DFT results

* the reaction Al(N(CH3)2)Cl* → Al(N(CH3)2)* + Cl* on Al-terminated D023-ZrAl3(110): r2SCAN+rVV10//rev-vdW-DF2 (remark: this method puts whole depositions too far uphill) surface reaction energy ΔE, each adsorbate in its own cell 0.42 eV
* reaction Ni(tmeda)(C2H5)Cl* → Ni(tmeda)(C2H4)Cl* + H* on Al-terminated NiAl(100), tmeda: tetramethylethylenediamine: rev-vdW-DF2 (remark: this method puts whole depositions too far uphill; a bond is so stretched that an adsorbate may be little more than its pieces; a pose with a barely broken bond is lower) surface reaction energy ΔE, each adsorbate in its own cell -1.06 eV